{"formula": "monoclinic bismuth sulfate (Bi2(SO4)3)", "sg": "C2/c, monoclinic", "xc": "r²SCAN", "high-frequency relative permittivity": 3.21, "ε_ion": 16.2, "real part of the refractive index": 1.79, "birefringence": 0.075, "electronic zero-frequency reflectivity R(0)": 0.080, "αe [Å³ per formula unit]": 24.6}
{"formula": "CePO4", "sg": "P6222", "xc": "r2SCAN+U", "isochoric specific heat capacity (298 K) [J g⁻¹ K⁻¹]": 0.433}
{"formula": "cubic praseodymium stannate (Pr2Sn2O7)", "sg": "Fd-3m, cubic", "case": "300 K", "xc": "r²SCAN", "third-order force as a percentage of the second-order force for classical thermal displacements": 14, "percentage of the inverse lifetime of heat-carrying phonons due to four-phonon collisions": 7, "wave-like tunneling share of κL in percent": 7}
{"formula": "monoclinic CaCoP4O12", "sg": "C2/c, monoclinic", "xc": "r2SCAN+U", "rms displacement of Ca along the a axis at 298 K [angstrom]": 0.089, "root mean square displacement (RMSD) of Ca along the crystallographic b axis at 298 K [angstrom]": 0.083, "square root of the c-axis mean-square displacement (MSD) of Ca at 298 K [angstrom]": 0.118, "rms displacement of Co along the a axis at 298 K [angstrom]": 0.086, "root mean square displacement (RMSD) of Co along the crystallographic b axis at 298 K [angstrom]": 0.086, "square root of the c-axis mean-square displacement (MSD) of Co at 298 K [angstrom]": 0.096}